First-principles data

W6Mo (space group R-3); Eliashberg theory (on r2SCAN's linear response, with PBEsol's spin-orbit correction); Sommerfeld coefficient γ in r2SCAN, with any correction for spin-orbit coupling 7.43 mJ/(mol K²); superconducting temperature by anisotropic Eliashberg theory in r2SCAN, with any correction for spin-orbit coupling 0.0 K; electron-phonon coupling λ 0.24; superconducting temperature by isotropic Eliashberg theory 0.0 K; product of λ and the phonons' mean square energy in r2SCAN, with any correction for spin-orbit coupling 111 meV²; logarithmic mean energy of the phonons that couple in r2SCAN, with any correction for spin-orbit coupling 20.0 meV
ordered AuGaTe₁.₅Se₀.₅(110) slab (space group C2); DFT-r2SCAN; surface energy 0.17 J/m²
ilmenite-type magnesium titanium trioxide; PBE0; energy of formation -3.11 eV per atom [expt.: formation enthalpy -1573 kJ/mol (geikielite, rhombohedral, 298 K)]
AlBaGe (space group P6̄m2); r2SCAN, from the Fermi surface; mean plasma frequency 3.45 eV
RuCaO₄ (space group P1̄); DFT-r2SCAN; largest atomic moment 0.80 μB; magnetisation 0.00 T; lead of parallel spins over the best other order -17 meV per magnetic atom
Mn₂Sr₂O₅(130) slab (space group Pbam); DFT-r2SCAN; ionization potential 3.40 eV
ZnNiSi2O6 (space group C2/c); r2SCAN+U, with HSE06's ε∞; static permittivity 7.1
ZnV₃(100) slab (space group Pm3̄n); DFT-PBEsol; surface energy 2.53 J/m²
Ag2PbGeS4 (space group Ama2); DFT-r2SCAN; energy of formation -0.41 eV per atom [expt.: Ag2PbGeS4 (phase not stated): formation enthalpy -303.6 kJ/mol (298 K, saturated solid solution based on the compound, extrapolated from 240-290 C, EMF)]
Zn3BeS4 (space group P-43m); DFT-r2SCAN; bulk modulus 83 GPa
UCuBa₂O₆ (space group I4/m); r2SCAN+U with the gap of HSE06, with independent particles; film's extinction coefficient k at 193 nm 0.68; film's refractive index n at 193 nm 2.33
Cu₂SiTeSe₂ (space group Imm2); DFT-r2SCAN; energy of formation -0.28 eV per atom